Simulation summary

PBE+D4 predicts that a sheet of In2SeS (+1.5% biaxial strain in its plane) has an electron band mass of 0.21 m₀. DFT (PBE) gives LuInGa<sub>2</sub>O<sub>6</sub> in #164 (fixed ScInGa<sub>2</sub>O<sub>6</sub> cell) an electron band mass of 0.30 m₀.